DFT results

formula & space group & system & functional & remark & result \\
\hline
Hf2 S3 Se3 Sn1 & #156 & In_Sn center, 1 in 4 & DFT (LDA) & doubtful & net spin moment of the cell 0.187 μB; largest spin moment on one atom 0.019 μB \\
Al1 Co1 Fe1 & #156 & neutral Va_Fe center (14-fold site), 36-atom cell & DFT-PBEsol & - & density of states within about 0.4 eV of the Fermi level 0.766 states/eV per atom; spin polarisation near the Fermi level 2.46 %; net spin moment of the cell 25.05 μB; largest spin moment on one atom 2.534 μB \\
La2Cu3Al & P63/mmc & (10-10) surface, 9.6 Å film & hybrid DFT (HSE06) & - & calculated band gap 0.00 eV \\
SnSi7 & P21/m & - & hybrid DFT (HSE06) & - & density of states within about 0.4 eV of the Fermi level 0.090 states/eV per atom \\
Cu1 Ir1 S2(11-20) & #166 & 7.1 Å film & DFT-PBEsol & - & ionization energy 5.17 eV \\
Al1 As1 Ga2 In1 P3 & #8 & - & hybrid DFT (HSE06) & - & shear modulus (Hill average) 46.89 GPa; Young's modulus (Hill average) 117.4 GPa; energy of mixing from Ga2Al2P3As and Ga2In2P3As in the Cmm2 structure 5.972 meV/atom; Poisson's ratio (Hill average) 0.252; Vickers hardness (empirical estimate) 7.080 GPa; longitudinal speed of sound in a polycrystal 5.807 km/s \\
Au1 Ba2 Rh1 Sr2 & #115 & - & PET-OMat-S (machine-learned potential) & - & volume 38.2 Å³ per atom \\
Cd5S2Se3 & C2 & neutral S-on-Se antisite (site 2 of 2), 40-atom cell & DD-RSH-CAM & - & calculated widest gap near the Fermi level 2.196 eV; calculated gap between filled and empty levels 2.196 eV \\
Ag1 Ba1 I3 & #12 & - & r2SCAN+D4 & - & electron effective mass 0.39 electron masses \\
SrAg2GeSi & I4mm & - & hybrid DFT (HSE06) & doubtful: it includes the strain energy of another functional's geometry & formation energy -0.30 eV per atom \\
Fe1 Ge1 Ta1 & #186 & Nb_Ta center, 1 in 12 & DFT-PBEsol & - & density of states within about 0.4 eV of the Fermi level 0.731 states/eV per atom; spin polarisation near the Fermi level -36.73 %; net spin moment of the cell 10.5 μB; largest spin moment on one atom 0.847 μB \\
Se6 Sn2 V1 & #148 & two-dimensional structure, 2 layers & DFT (LDA) & not the ground state; doubtful & work function 5.97 eV \\